According to r²SCAN, Mg7Ag (I4/mmm) has a mean Bader charge on magnesium atoms of 0.54 e and a mean Bader charge on silver atoms of -3.75 e. At the r²SCAN+rVV10 level, Ag2InSbS4 (Pmn21) shows a mean Bader charge on silver atoms of 0.44 e, a mean Bader charge on indium atoms of 1.32 e, a mean Bader charge on antimony atoms of 1.27 e and a mean Bader charge on sulfur atoms of -0.87 e. According to r²SCAN, La2RuGa (P21/m) has a mean Bader charge on lanthanum atoms of 1.14 e, a mean Bader charge on ruthenium atoms of -1.47 e and a mean Bader charge on gallium atoms of -0.80 e. According to r²SCAN, monoclinic Mg2Pt2In (C2/c) has a mean Bader charge on magnesium atoms of 1.60 e, a mean Bader charge on platinum atoms of -1.72 e and a mean Bader charge on indium atoms of 0.24 e.